Simulation summary

| Formula | Space group | Case | Theory | Remark | Result | measured |
|---|---|---|---|---|---|---|
| zinc-blende Si0.5Ge0.5 | F-43m, no. 216 | (110) facet, 3.9-Å-thick slab passivated with hydrogen | GGA-PBE | - | surface energy referenced to the bulk and molecular H2 0.217 J/m^2 | - |
| cubic ordered Na0.25Li1.75O | P-43m, no. 215 | - | GGA-PBE | doubtful: it includes the strain energy of another functional's geometry | alloy formation enthalpy from the Fm-3m parent compounds Na2O and Li2O 64.50 meV atom⁻¹ | - |
| sulvanite-type Cu3TaS4 | P-43m | neutral S interstitial, 32-atom cell, from the pure elements | r²SCAN | doubtful: it includes the strain energy of another functional's geometry | formation energy E_f 1.21 eV | - |
| BiSbSeTe2 | - | neutral Te monovacancy (VTe) (next to 2 Bi and 1 Sb) in a sheet, 20-atom simulation cell | rVV10 | doubtful | E_vac − E_CBM 4.28 eV | - |
| trigonal CdGeI6 | P312, no. 149 | ultrathin sheet, 1 monolayer | PBE+D3(BJ) | - | mean distance to the closest neighbouring atom 2.807 Å; thickness between the outermost atoms 3.313 Å; a 7.132 Å | - |
| sphalerite (ZnS) | - | - | r²SCAN | - | theoretical energy gap 2.72 eV | band gap = 3.54 eV (sphalerite, 298 K) |
| trigonal Sn2GeSeTe2 | P3m1, no. 156 | (11-20) facet, 4.3 Å thin film | TPSS | - | ionization potential 4.74 eV | - |
| Mg5Ge | R32 | - | GGA-PBEsol | - | theoretical energy gap 0.00 eV | - |